(110) surface of zinc blende (F-43m) GaN, with water at a chemical potential of -1.0 eV from a free molecule's energy at 0 K, lowest termination found by r²SCAN+rVV10 (remark: not checked against measurements) => water areal density 10.5 H2O per nm²